Calculated properties

## BiCa2O4 (space group #55)
DFT-r2SCAN results
magnetic moment: 0.0 Bohr magnetons per atom

## Cs4MoO6 (space group #5)
DFT-r2SCAN results
high-frequency dielectric constant ε∞ (r2SCAN): 2.81

## CsIrSe2 (space group R-3m)
r2SCAN+rVV10 results
enthalpy of formation: -0.7 eV per atom

## OsK2Br6 (space group #139)
r2SCAN+rVV10 results
magnetic moment: 0.0 Bohr magnetons per atom

## ZnCo2Ti (space group #225), double counting: fixed, kelvin: 600
PBEsol+DMFT at 600 K with a fixed double counting, paramagnetic results
Eg (DMFT, paramagnetic): 0.0 eV
DMFT quasiparticle mass enhancement m*/mb: 1.3
Sommerfeld constant per formula unit calculated within DMFT: 2.0 mJ/(mol K²)
max. long-lived local moment mz (DMFT, PM phase): 0.1 μB
largest instantaneous local magnetic moment along one axis from DMFT: 1.62 μB

## AlLuCs2O4 (space group #4)
DFT-r2SCAN results
enthalpy of formation: -2.8 eV per atom

## VInI3 (space group #161)
DFT-r2SCAN results
enthalpy of formation: -0.6 eV per atom

## TlMnO4H3 (space group #2)
r2SCAN+U+rVV10 results
volume: 11 Å^3/atom

## NiBiO3 (space group #161)
r2SCAN+U results
volume: 12 Å^3/atom

## RbInSe2 (space group I4/mcm)
HSEsol results
enthalpy of formation: -1.0 eV per atom

## Li2Co2VO8As (space group #38)
r2SCAN+U results
calculated band gap: 3.0 eV

## ReCr2O6 (space group #136)
r2SCAN+rVV10 results
mass per unit volume: 7.03 g/cm³
cohesion energy: 5.80 eV per atom